- W(110) (clean surface), dicarbonyl(methylcyclopentadienyl)(nitrosyl)molybdenum adsorbed on a full inhibitor layer of (dimethylamino)trimethylsilane (bound by SiMe3(NMe2) → SiC5H14N* + ½ H2; 2.0 per nm²), less one molecule per cell,, 1.48 nm² cell: r2SCAN+rVV10 shortest distance from the molecule's O to the surface's W 1.98 Å, shortest distance from the molecule's N to the surface's W 2.05 Å, shortest distance from the molecule's C to the surface's W 2.07 Å, height of the precursor's Mo above the undisturbed layer's top heavy atom -2.5 Å, net Bader charge of the adsorbed molecule -2.78 e